{"compound": "bond scission in Ir(CH₂CHCH₂)₃* to give Ir(CH₂CHCH₂)₂* and CH₂CHCH₂* on Ir(111) with a pre-existing NH adlayer of density 3.7 nm⁻²", "system": "simulation cell of 1.61 nm² in the surface plane", "method": "harmonic transition-state theory on optB88-vdW//rev-vdW-DF2", "remark": "the same calculation in rev-vdW-DF2 missed its lab check on clean surfaces' barriers; counts from the reactant's rearranged layer; the top may be too high, as its layer is in a higher form than the reactant's; the search may have missed a lower arrangement of the layer; any barrier to entering the layer is left out; DFT didn't follow the whole path; the saddle is mainly another motion than the bond's breaking; may be too fast, as any rise to the separated fragments isn't counted", "common logarithm of the reaction probability per surface collision from the gas phase at 300 °C, layer blocking not included": -4.6}
{"compound": "decomposition of surface-bound CH₃CH₂OH to surface-bound CH₃CHOH and H on Rh(111) with 3.0 coadsorbed CH₂CHCH₂ per nm²", "system": "simulation cell of 1.01 nm² in the surface plane", "method": "harmonic transition-state theory on rev-vdW-DF2", "remark": "this method missed its lab check on clean surfaces' barriers; any barrier to entering the layer is left out", "common logarithm of the reaction probability per surface collision from the gas phase at 300 °C, layer blocking not included": -4.0}